First-principles data

AuCu3-type YSn3 in Pm-3m | DFT-PBEsol (remark: doubtful) | density of electronic states g(E) within roughly 0.2 eV on either side of the Fermi level: 0.482 states/eV per atom